Simulation summary

Fe₅Ni₃B₄ (space group Amm2, no. 38), neutral iron monovacancy (site 4 of 4), simulation box of 36 atoms by r2SCAN => density of states within about 0.4 eV of the Fermi energy 0.508 states/eV per atom, spin polarisation near the Fermi level -47.64 %, net magnetic moment of the simulation cell (spin only) 36.34 Bohr magnetons, highest spin magnetic moment among all atomic sites 2.833 Bohr magnetons
KAgInCl₆ (space group C2, no. 5), (100) slab, thickness t = 10.4 Å by PBEsol => WF 6.4 eV
hexalithium uranate (space group R3̄m, no. 166), nitrogen substitutional on oxygen, substituted fraction x = 1/24 by HSE06 (remark: doubtful: it includes the strain energy of another functional's geometry) => energy of substitution 5.7 eV
inverse perovskite La₃InN, neutral lanthanum monovacancy, simulation box of 40 atoms by r2SCAN => average nearest-neighbor outward relaxation at the defect site 0.161 angstrom, maximum change in position of a host atom 0.205 angstrom
yttrium vanadate (space group I4₁/amd, no. 141) by PBEsol => formation enthalpy -3.1 eV atom⁻¹
KSnFI₂ (space group P2₁/m, no. 11) by SevenNet-0+D3(BJ) (machine-learned potential) (remark: doubtful: it relaxed to a cell whose proportions differ from the given one's by over 8%) => formation enthalpy -1.7 eV atom⁻¹
Cd₂Hg₂S₂SeTe (space group Amm2, no. 38) by r2SCAN0 (remark: doubtful: it includes the strain energy of another functional's geometry) => energy relative to the composition-weighted average of Cd₄S₂SeTe and Hg₄S₂SeTe in their Amm2 forms 1.874 meV per atom
LaNi₄Cu (space group F4̄3m, no. 216), cobalt substitutional on copper, substituted fraction x = 1/4 by PBEsol => energy of substitution 1.0 eV
MgBiS₂Br (space group C2/m, no. 12), (100) slab, thickness t = 6.3 Å by vdW-DF-C09 => theoretical direct band gap 1.196 eV
Ti3W4 (space group Fmm2), (100) surface, 7.9 Å film by EAM (force field) => surface energy 2.3 J/m^2
SnGe₄S₂Se₃ (space group R3m, no. 160), (112̄0) slab, thickness t = 7.8 Å by PBEsol (remark: doubtful: the cells may differ in a second way, such as a distortion that only some of them made, so their differences needn't come from the stated change) => theoretical energy band gap 0.8 eV
CaNi₂P₄ (space group Fddd, no. 70), (010) slab, thickness t = 6.9 Å by optPBE-vdW => WF 4.1 eV
Al₂MoO₆ (space group P4₂/mnm, no. 136), (100) slab, thickness t = 4.5 Å by PBEsol => E_vac − E_VBM 7.5 eV
Cs2AgPbCl6 (space group I4/m), Br substituting for Cl (site 1 of 2), 1 in 18 by HSE06 => density of states within about 0.4 eV of the Fermi energy 0.116 states/eV per atom
La₂SnGe₂ (space group P4/mbm, no. 127), neutral lanthanum on the tin site, simulation box of 30 atoms by r2SCAN => average nearest-neighbor outward relaxation at the defect site -0.097 angstrom, maximum change in position of a host atom 0.177 angstrom
Mn₁₂Si₃Ge (space group Pm3̄m, no. 221) by HSE06 (remark: doubtful: the run may have ended in a false, metastable or unconverged electronic or spin state) => density of states within about 0.4 eV of the Fermi energy 0.394 states/eV per atom, spin polarisation near the Fermi level -68.93 %, highest spin magnetic moment among all atomic sites 1.391 Bohr magnetons
MgTi₂C (space group R3m, no. 160), phosphorus substitutional on carbon, substituted fraction x = 1/7 by HSE06 => density of states within about 0.4 eV of the Fermi energy 0.443 states/eV per atom
Sr₆TiMnSn₂O₁₄ (space group Amm2, no. 38) by PBEsol => me* 0.69 m_0
dilithium oxide (space group Fm3̄m, no. 225), (110) slab, thickness t = 4.9 Å by PBEsol => surface energy 1.0 J/m^2
Sr₂TeH₂ (space group C2/m, no. 12) by r2SCAN (remark: doubtful) => me* 0.40 m_0
Ca₂Mg₃Zn (space group P6₃/mmc, no. 194), (101̄0) slab, thickness t = 15.9 Å by HSE06 => WF 3.1 eV
LiBa₂Sr₂B₃N₆ (space group Fmmm, no. 69) by HSE06 => me* 0.39 m_0
NaCd2GaO4 (space group I-42m), neutral O interstitial, 40-atom cell, from the pure elements by HSE06 (remark: doubtful: it includes the strain energy of another functional's geometry) => E_form 1.5 eV
YbCuSb2, (100) film, about 13 Å thick by LDA (remark: 4f levels left out) => theoretical energy band gap 0.0 eV
Ba₂SrFe₂SnO₉ (space group P3̄m1, no. 164) by PBEsol => formation enthalpy -2.1 eV atom⁻¹
aluminium nitride (space group R3m, no. 160), arsenic substitutional on nitrogen (site 2 of 5), substituted fraction x = 1/35 by RS-DDH => theoretical maximum gap around the Fermi energy 4.656 eV, theoretical gap between the highest occupied and lowest unoccupied levels 4.656 eV [expt.: undoped AlN (wurtzite, P63mc): band gap 6.2 eV (298 K)]
Zn₂SiGeAs₄ (space group Ama2, no. 40) by SevenNet-l3i5 (machine-learned potential) => formation enthalpy -0.2 eV atom⁻¹
BiAsSe₃ (space group R3m, no. 160), nanosheet, thickness of 2 layers by HSE06 => theoretical energy band gap 0.9 eV
InGa3TeSe3 (space group Cm), sheet, 1 layer by LDA (remark: doubtful: it includes the strain energy of another functional's geometry) => formation enthalpy -0.4 eV atom⁻¹
AuAgCu2 (space group Pmmm), (110) surface, 6.6 Å film by HSE06 => WF 4.7 eV
Cu₃Al₅ (space group C2/m, no. 12), (100) slab, thickness t = 9.2 Å by r2SCAN => mean NN distance 2.504 angstrom, slab thickness between the outermost nuclei 8.355 angstrom, shortest interatomic distance d_min 2.472 angstrom
Ti₃Cu₄Si₂ (space group P6̄2m, no. 189), (101̄0) slab, thickness t = 10.5 Å by HISS => theoretical energy band gap 0.0 eV